First-principles data

1. LiAgHgSiTe4 in #7: PBEsol mean distance between the tellurium site and the 4 closest atoms 2.703 Å